First-principles data

Ba5AuAg4 in P4/mmm, (110) surface, 11.3 Å film by GGA-PBEsol -> E_surf 0.48 J/m2
Co4TiLiSi2 in P4/mmm by r2SCAN meta-GGA -> magnetization M 0.16 μB per atom
AlAg5 in P4/mmm by mBEEF -> DOS within ~0.4 eV of EF 0.271 states/eV per atom
ZnCu4Ni4 in I4/mmm by GGA-PBEsol -> E_form -0.04 eV atom⁻¹
Ir2Rh in I4/mmm, (100) surface, 5.4 Å film by r2SCAN meta-GGA -> E_surf 3.06 J/m2
Ba8ZnGa2 in P-1 by optPBE-vdW -> DOS within ~0.4 eV of EF 1.090 states/eV per atom
Al2IrHf in Cmcm, (010)-oriented surface, 9.6 Å thick film by r2SCAN meta-GGA -> DOS within ~0.2 eV of EF 0.434 states/eV per atom
LuY2Fr3S6 in C2/m by GGA-PBEsol -> polycrystalline longitudinal sound velocity 3.748 km/s, polycrystalline transverse sound velocity 2.169 km/s, ΘD (elastic) 235.3 K
CoLaC in P42/mmc, neutral cobalt vacancy defect, 24-atom supercell, referenced to the pure elements by GGA-PBEsol -> energy of formation 2.31 eV
TlAl3Ni6Y2 in C2/m by r2SCAN meta-GGA -> ρ_calc 7.311 g/cc, ⟨dNN⟩ 2.514 angstrom, a 9.923 angstrom, cell parameter along the b axis 8.161 angstrom, unit cell dimension c 5.298 angstrom, conventional unit cell angle β 120.3 degrees
CuLaSTe in P21/c by PET-MAD-S 1.6+D3(BJ) (machine-learned potential) -> E_form -1.55 eV atom⁻¹
Fe4TiMg in F-43m, neutral iron vacancy defect, supercell of 24 atoms by GGA-PBEsol (remark: doubtful) -> DOS within ~0.4 eV of EF 0.954 states/eV per atom, spin polarization P close to the Fermi level -3.41 %, total spin moment per cell 17.93 Bohr magnetons, highest spin moment of any atom 1.584 Bohr magnetons
MgBa2S2I2 in I4/mmm by HSE06 hybrid DFT -> cell volume per atom 31.9 Å^3/atom
Sn4Ni3PdSr2 in P-4m2 by r2SCAN+rVV10 -> DOS within ~0.4 eV of EF 0.580 states/eV per atom
NiGdO3 in R-3c by PBEsol+DMFT -> largest long-lived d-shell local moment in the paramagnetic state 0.569 Bohr magnetons, maximum equal-time d-shell moment 1.349 Bohr magnetons
Ni5GeS2 in I4/mmm, neutral germanium-on-sulfur antisite, 32-atom supercell, referenced to the pure elements by r2SCAN+rVV10 -> energy of formation 1.49 eV
FeCo4Ni8 in C2/m, (001) surface, 10.1 Å film by GGA-PBEsol -> DOS within ~0.2 eV of EF 1.269 states/eV per atom, spin polarization P close to the Fermi level -72.56 %, highest spin moment of any atom 2.610 Bohr magnetons
VKS2O8 in C2/m, neutral oxygen vacancy defect (site 3 of 3), supercell of 36 atoms by r2SCAN meta-GGA -> mean outward NN displacement Δr around the defect -0.338 angstrom, largest displacement of a host atom 0.603 angstrom
Bi2Mg2Ba in I4/mmm, (101)-oriented surface, 4.4 Å thick film by HISS -> ionisation energy 4.27 eV
Pt4SSe5Te2 in P3m1, arsenic on the selenium site (site 1 of 5), site fraction 1/15 by HSE06 hybrid DFT -> DOS within ~0.4 eV of EF 0.159 states/eV per atom
Ga3NAsSb in Imm2, (100)-oriented surface, 5.6 Å thick film by HSE06 hybrid DFT -> ionisation energy 4.81 eV
HfZrO4 in I41/amd, (110) surface, 3.6 Å film by DFT-LDA -> calculated minimum vertical band gap 3.524 eV
W4S7Te in Pm, selenium on the sulfur site (site 7 of 7), site fraction 1/28 by DFT-LDA (remark: doubtful: it includes the strain energy of another functional's geometry) -> substitutional energy 0.62 eV
Sn4Ni3 in R-3m, (0001)-oriented surface, 8.7 Å thick film by r2SCAN meta-GGA -> ⟨dNN⟩ 2.540 angstrom, distance between the top and bottom atomic planes of the slab 6.773 angstrom, shortest interatomic distance d_min 2.456 angstrom